RPBE//rev-vdW-DF2 run on Hf(MeCp)(CH3) adsorbed on Hf/N-terminated HfN(100) (remark: the same calculation in rev-vdW-DF2 missed its lab check) finished: formation energy (against Hf(s), CH4(g) and H2(g)) = 6.99 eV
rev-vdW-DF2 run on CH2OH adsorbed on (0001)-oriented ruthenium after prior adsorption of 1.9 C₅H₅ groups per nm², periodic surface cell of 1.59 square nanometres (remark: this method missed its lab check on clean surfaces) finished: formation energy (against CH4(g), H2O(g) and H2(g)) = 0.95 eV